PBEsol on rescaled RPBE geometries predicts that the bound vacancy–sulfur pair in Co (space group #225) (ferromagnetic, equilibrium vacancy concentration, H<sub>2</sub>S and H<sub>2</sub> at 1 bar each, assuming no compound formation) (remark: not checked against measurements; it has a very soft mode at the vacancy, so its vibrations are rough) has a log10 of the solubility in S atoms per host atom (100 °C) of -4.7 and a log10 of the solubility in S atoms per host atom (400 °C) of -2.7.